Simulation summary

Within PBEsol, orthorhombic Ag4 Ba1 Ge2 Si2 Sr1 (Amm2, orthorhombic) (remark: without LO-TO splitting) is found to have a highest optical phonon frequency at Γ of 315 cm⁻¹.
monoclinic S1 Se4 Sn1 Te1 W2 (Cm, monoclinic) was studied in r2SCAN+rVV10, where its cell volume per atom equals 23.7 Å3/atom.